Computed values

HSE06 on r2SCAN geometries gives an O atom (bonded to 1 Ga and 3 Zn; 3.46 Å from the defect) at interstitial H (charge -1; as a hydroxyl; nearest metals Ga at 2.5 Å, In at 2.8 Å, Zn at 3.1 Å, Ga at 3.2 Å and Zn at 5.4 Å) in low-density a-InGaZnO₄ model with ρ = 5.24 g·cm⁻³ (remark: such values missed their lab check; a learned potential made the glass; it may ionize in a larger cell; metals trap two of the electrons, and in HSE06 such forms are almost never as stable as charge +1; includes a lasting rearrangement of the glass) a quadrupole coupling C_Q of ¹⁷O of 3.82 MHz.